formula & space group & method & hole mass (harmonic mean over directions) [m_e] \\
\hline
trigonal Ga2AlP3 & #156 & GGA-PBE & 0.238 \\
orthorhombic Y3GeN3O2 & #42 & revTPSS & 0.943 \\